Simulation summary

Task: estimate the DFT-r2SCAN result for a S atom occupying an O lattice site (SO) (site 1 of 14) in La2Si2O7 (#1) (sublattice concentration 1/28) (remark: doubtful: the cell isn't fully relaxed).
Answer: substitution energy 3.44 eV

Q: What does HISS give for La2Pt3HfGe4 (P-4m2)?
A: The bulk modulus K is 133 GPa.

Task: estimate the DFT-PBEsol result for Al4PtCuTi2 (#123).
Answer: volume per atom 14.7 Å³ per atom

Task: estimate the DFT-r2SCAN result for a neutral Pd-on-In antisite in SrPd2InSi (P4/nmm) (30-atom cell, from the pure elements).
Answer: formation energy 0.16 eV

Q: What does DFT-r2SCAN give for a Sb atom occupying a P lattice site (SbP) in Al2Ga4PAs5 (#146) (sublattice concentration 1/4)?
A: The substitution energy is 0.78 eV.

Q: What does DFT-HSE06 give for CaAgAl6 (P4/mmm)?
A: The electronic density of states near the Fermi level (within about 0.4 eV) is 0.210 states/eV per atom.

Q: What does SevenNet-l3i5 (machine-learned potential) give for AlMg3Co6Si2 (#71)?
A: The polycrystalline transverse sound velocity is 2.788 km/s and the θ_D from the mean sound velocity is 409.6 K.

Q: What does WC give for the (100) surface of Ge11C (C2) (8.1 Å film) (remark: doubtful: it includes the strain energy of another functional's geometry)?
A: The surface energy σ is 0.67 J m-2.